DFT results

Formula  Symmetry  Theory  K_0 [GPa]
RuLiZn2  P4/mmm, tetragonal  MACE-MPA-0 (machine-learned potential)  112
Zr3Ir2RhAl3  P-62m, hexagonal  PBEsol  173
WPtCu  P4/nmm  PBEsol  249
Mn2CoRu3Sn2  Fmmm  MACE-MPA-0 (machine-learned potential)  194